Computed values

1. clean Ru(0001) surface, surface Ru atom (bonded to 9 Ru, and to N of the adsorbate; 0.1 Å above the adsorbate-free surface's top heavy atom; one of 4 alike) beside intact adsorbed Mo(NtBu)2(NMe2)2, areal coverage of 0.63 per square nanometer: RPBE ΔSCF on r2SCAN+rVV10 geometries (remark: its lab check passed, but had no case like this; partly dissociated, with a bond stretched by over 18%) Ru 3d5/2 BE (vs. E$_{F}$, one-point calibration to experiment) 279.76 eV, ΔBE(Ru 3d5/2) vs. the substrate peak -0.24 eV